Computed values

According to r²SCAN, lanthanum copper phosphide (LaCuP₂) (Fmm2, no. 42) has a CIELAB lightness L* of 70, an a* value of 1, a CIELAB b* of -3 and a CIELAB chroma of 3.